Simulation summary

1. MnSb [P63/mmc]: LDA N(E) within ~0.2 eV of E$_F$ 0.913 states/eV per atom, spin polarization P close to the Fermi level -33.05 %, maximum site-projected spin moment 2.779 Bohr magnetons [experiment: ordered moment 3.3 μB (powder, for Mn, 293 K, form factor extrapolated to H = 0, neutron diffraction)]
2. MgMnS2 [C2/m]: PET-OMat-S (machine-learned potential) bulk modulus B$_0$ 73 GPa
3. NbSn$_3$S$_8$ [#166]: PBE V/N 24.2 A^3/atom
4. CoPtCu [#156]: PBEsol density 13.95 g/cm^3, avg. NN distance r$_{NN}$ 2.524 Å, lattice parameter a 2.640 Å, cell length c 6.263 Å, ⟨d$_{NN}$⟩ (Pt site, 12-fold coordination) 2.637 Å
5. PbTiO3 [R3m], +1% uniaxial strain along [0001]: PBEsol0 calculated energy band gap 4.04 eV
6. PbSi$_7$C$_8$ [#160]: PET-OMAD-S (machine-learned potential) stiffness matrix element C44 112.3 GPa, ν (Hill average) 0.206, polycrystalline longitudinal elastic wave velocity v$_l$ 9.088 km/s, polycrystalline shear wave velocity 5.528 km/s, θ$_D$ from the mean sound velocity 812.6 K
7. Ta$_4$WTiC$_6$ [#12], -2.4% (100) biaxial strain: r2SCAN N(E) within ~0.4 eV of E$_F$ 0.300 states/eV per atom, strain energy 26.48 meV per atom, ⟨σ$_∥$⟩ (tension positive) -16.66 GPa
8. Heusler MnCo$_2$Ge: PBEsol density 9.024 g/cm^3, avg. NN distance r$_{NN}$ 2.448 Å, lattice parameter a 5.653 Å, ⟨d$_{NN}$⟩ (Ge site, 8-fold coordination) 2.448 Å [experiment: a = 5.743 Å (Heusler)]